Simulation summary

Ru3CoLu2 (R-3m), (10-11)-oriented surface by r2SCAN meta-GGA → specific surface energy 2.19 J/m^2
GaCu3Te4 (I-42m), (116)-oriented surface by r²SCAN+rVV10 → specific surface energy 0.62 J/m^2